- BiV₅Zr₃ (Ama2): DFT (r2SCAN) (remark: the magnetic order is undecided) net magnetization 0.1 μB per atom
- MnGaO2(BO3) (P21/c): r²SCAN+U net magnetization 0.4 μB per atom
- Na4CdOF4 (P4/mmm): DFT (r2SCAN) net magnetization 0.0 μB per atom
- CoPd₂Zr (P4₂/mmc): DFT (r2SCAN) net magnetization 0.4 μB per atom
- Cl₃O₃PSn (P1̄): DFT (r2SCAN) net magnetization 0.0 μB per atom
- Nb₂O₅Zr (P2₁/c): r²SCAN+rVV10 net magnetization 0.0 μB per atom
- Hf2N (Pnnm): DFT (r2SCAN) net magnetization 0.0 μB per atom
- MnO₅Sr₃ (C2/c): r²SCAN+U (remark: the magnetic order is undecided) net magnetization 0.1 μB per atom
- Be₃Co₄IrRh₄ (P4/mmm): DFT (r2SCAN) net magnetization 0.0 μB per atom
- GaO₃₀V₁₂ (Pmm2): DFT (r2SCAN) (remark: the magnetic order is undecided) net magnetization 0.0 μB per atom
- Fe₂PSc (Fm3̄m): DFT (r2SCAN) net magnetization 0.0 μB per atom
- NbTe₈V₇ (C2/m): r²SCAN+rVV10 net magnetization 0.0 μB per atom